DFT results

La2Cr2CSi2 (space group I4/mmm, no. 139) / DFT (PBEsol) / density of states within about 0.2 eV of the Fermi level: 0.917 states/eV per atom / shear modulus (Hill average): 53.13 GPa / Young's modulus (Hill average): 124.6 GPa / elastic constant C11: 254.0 GPa / elastic constant C12: 47.89 GPa / elastic constant C13: 16.27 GPa
scandium bismuth telluride (Sc3BiTe2) (space group Immm, no. 71), (001) surface, 12.4 Å thick film / optB86b-vdW / density of states within about 0.2 eV of the Fermi level: 0.863 states/eV per atom